formula & case & theory & remark & result \\
\hline
amorphous InGaZnO$_{4}$ & In atom (neighbours O at 2.06, 2.12, 2.15, 2.19 and 2.38 Å; nearest metal Ga at 3.06 Å; 5.17 Å from the defect) at an O vacancy (charge +1; the missing O was bonded to 2 In, 1 Ga and 1 Zn; nearest metals In at 2.1 Å, In at 2.2 Å, Ga at 2.4 Å, Zn at 2.5 Å and In at 3.2 Å) & HSE06 on r2SCAN geometries & a learned potential made the glass; this form is never the stable one in HSE06 & s-projected atomic spin population (PAW sphere) 0.002 electrons; p-orbital spin population in the atom's PAW sphere 0.001 electrons; local d spin magnetization in the PAW sphere 0.000 electrons \\
amorphous In-Ga-Zn oxide (In:Ga:Zn = 1:3:6) & Zn atom (neighbours O at 1.95, 1.96 and 2.20 Å; nearest metal Zn at 2.72 Å; 1.81 Å from the defect) with the most spin in its sphere at an O vacancy (charge +1; the missing O was bonded to 1 Ga and 3 Zn; nearest metals Zn at 1.8 Å, Zn at 2.1 Å, Zn at 2.3 Å, Ga at 2.7 Å and Zn at 2.9 Å) & HSE06 on r2SCAN geometries & a learned potential made the glass; this form is never the stable one in HSE06 & s-projected atomic spin population (PAW sphere) 0.085 electrons; p-orbital spin population in the atom's PAW sphere 0.067 electrons; local d spin magnetization in the PAW sphere 0.004 electrons \\
gallium zinc oxide (amorphous, 1 Ga per 2 Zn) & O atom (neighbours Zn at 1.92 Å (which has 4 O), Zn at 1.97 Å (4 O), Zn at 1.97 Å (4 O); 2.54 Å from the defect) at interstitial H (charge 0; as H on metal; nearest metals Zn at 1.8 Å, Zn at 1.8 Å, Zn at 2.0 Å, Zn at 2.6 Å and Ga at 2.8 Å) & LAK on r2SCAN geometries & a learned potential made the glass; the structure isn't a minimum in HSE06; this form is never the stable one in HSE06 & s-projected atomic spin population (PAW sphere) 0.004 electrons; p-orbital spin population in the atom's PAW sphere 0.144 electrons \\
amorphous Ga$_{2}$O$_{3}$ & Ga atom (neighbours O at 1.94, 1.94, 1.98, 1.99, 2.02 and 2.11 Å; nearest metal Ga at 2.77 Å; 2.63 Å from the defect) at interstitial H (charge 0; as a hydroxyl; nearest metals Ga at 2.1 Å, Ga at 2.5 Å, Ga at 2.6 Å, Ga at 3.0 Å and Ga at 3.0 Å) & LAK on r2SCAN geometries & a learned potential made the glass; it may ionize in a larger cell; this form is never the stable one in HSE06 & s-projected atomic spin population (PAW sphere) 0.004 electrons; p-orbital spin population in the atom's PAW sphere 0.002 electrons; local d spin magnetization in the PAW sphere 0.001 electrons \\
amorphous Ga-Zn oxide (Ga:Zn = 1:1) & Ga atom (neighbours O at 1.84, 1.84, 1.85 and 1.91 Å; nearest metal Ga at 3.12 Å; 4.7 Å from the defect) at an O vacancy (charge +1; the missing O was bonded to 2 Ga and 1 Zn; nearest metals Ga at 1.6 Å, Zn at 2.6 Å, Ga at 2.7 Å, Ga at 3.1 Å and Zn at 3.2 Å) & HSE06 on r2SCAN geometries & a learned potential made the glass; this form is never the stable one in HSE06 & s-projected atomic spin population (PAW sphere) 0.001 electrons; p-orbital spin population in the atom's PAW sphere 0.001 electrons; local d spin magnetization in the PAW sphere 0.001 electrons \\
non-crystalline In–Ga–Zn oxide with [In]:[Ga]:[Zn] = 4:2:3 & In atom (neighbours O at 2.02, 2.06, 2.14, 2.15 and 2.25 Å; nearest metal In at 3.26 Å; 4.81 Å from the defect) at an O vacancy holding one H (charge 0; as H on metal; the missing O was bonded to 1 In, 1 Ga and 2 Zn; nearest metals In at 1.7 Å, In at 2.2 Å, In at 2.3 Å, Zn at 2.9 Å and Ga at 3.4 Å) & r²SCAN & a learned potential made the glass; this form is never the stable one in HSE06 & s-projected atomic spin population (PAW sphere) 0.003 electrons; p-orbital spin population in the atom's PAW sphere 0.002 electrons; local d spin magnetization in the PAW sphere 0.001 electrons \\
non-crystalline In–Ga–Zn oxide with [In]:[Ga]:[Zn] = 3:1:2 & In atom (neighbours O at 2.07, 2.09, 2.09, 2.30 and 2.37 Å; nearest metal Zn at 2.87 Å; 4.83 Å from the defect) at an O vacancy (charge +1; the missing O was bonded to 3 In and 1 Zn; nearest metals Zn at 1.7 Å, In at 2.1 Å, In at 2.4 Å, In at 2.7 Å and In at 3.4 Å) & HSE06 on r2SCAN geometries & a learned potential made the glass; it may ionize in a larger cell; this form is never the stable one in HSE06 & s-projected atomic spin population (PAW sphere) 0.005 electrons; p-orbital spin population in the atom's PAW sphere 0.001 electrons; local d spin magnetization in the PAW sphere 0.000 electrons \\
amorphous In-Ga-Zn oxide (In:Ga:Zn = 1:3:2) & H atom (neighbours Ga at 1.56 Å (which has 3 O), Zn at 1.92 Å (3 O); nearest O at 2.51 and 2.71 Å) at an O vacancy holding two H (charge +1; as two H on metals; the missing O was bonded to 1 In, 1 Ga and 2 Zn; nearest metals Ga at 1.7 Å, Zn at 1.9 Å, Zn at 2.3 Å, In at 2.8 Å and Zn at 3.5 Å) & LAK on r2SCAN geometries & a learned potential made the glass; this form is never the stable one in HSE06 & s-projected atomic spin population (PAW sphere) 0.013 electrons \\
non-crystalline In–Ga–Zn oxide with [In]:[Ga]:[Zn] = 1:1:4 & Ga atom (neighbours O at 1.79, 1.87, 1.87 and 1.90 Å; nearest metal Ga at 3.03 Å; 4.38 Å from the defect) at an O vacancy (charge +1; the missing O was bonded to 1 In, 1 Ga and 2 Zn; nearest metals Ga at 1.8 Å, Zn at 2.2 Å, In at 2.5 Å, Zn at 2.6 Å and Zn at 3.2 Å) & LAK on r2SCAN geometries & a learned potential made the glass; this form is never the stable one in HSE06 & s-projected atomic spin population (PAW sphere) 0.006 electrons; p-orbital spin population in the atom's PAW sphere 0.006 electrons; local d spin magnetization in the PAW sphere 0.002 electrons \\
non-crystalline In–Ga–Zn oxide with [In]:[Ga]:[Zn] = 1:2:1 & In atom (neighbours O at 2.15, 2.16, 2.19, 2.22, 2.27 and 2.29 Å; nearest metal Ga at 2.99 Å; 7.05 Å from the defect) at an O vacancy holding one H (charge 0; as H on metal; the missing O was bonded to 1 In and 2 Ga; nearest metals Ga at 1.9 Å, Ga at 1.9 Å, Zn at 3.0 Å, Ga at 3.1 Å and Ga at 3.2 Å) & LAK on r2SCAN geometries & a learned potential made the glass; this form is never the stable one in HSE06 & s-projected atomic spin population (PAW sphere) 0.006 electrons; p-orbital spin population in the atom's PAW sphere 0.003 electrons; local d spin magnetization in the PAW sphere 0.001 electrons \\
non-crystalline In–Ga–Zn oxide with [In]:[Ga]:[Zn] = 1:4:1 & Ga atom (neighbours O at 1.86, 1.88, 2.14, 2.14 and 2.33 Å; nearest metal Ga at 2.68 Å; 3.41 Å from the defect) at an O vacancy holding one H (charge 0; as H on metal; the missing O was bonded to 2 Ga; nearest metals Ga at 1.8 Å, Ga at 2.5 Å, Zn at 2.7 Å, Ga at 2.8 Å and Zn at 3.0 Å) & HSE06 on r2SCAN geometries & a learned potential made the glass; this form is never the stable one in HSE06 & s-projected atomic spin population (PAW sphere) 0.033 electrons; p-orbital spin population in the atom's PAW sphere 0.030 electrons; local d spin magnetization in the PAW sphere 0.016 electrons \\
non-crystalline In–Ga–Zn oxide with [In]:[Ga]:[Zn] = 1:1:2 & O atom (neighbours Zn at 2.06 Å (which has 5 O), In at 2.11 Å (4 O), In at 2.14 Å (5 O), Ga at 2.20 Å (5 O); 2.65 Å from the defect) at an O vacancy (charge +1; the missing O was bonded to 1 In, 1 Ga and 2 Zn; nearest metals Zn at 1.8 Å, In at 2.0 Å, Zn at 2.3 Å, Ga at 2.5 Å and Zn at 3.2 Å) & r²SCAN & a learned potential made the glass; it may ionize in a larger cell; this form is never the stable one in HSE06 & s-projected atomic spin population (PAW sphere) 0.009 electrons; p-orbital spin population in the atom's PAW sphere 0.067 electrons \\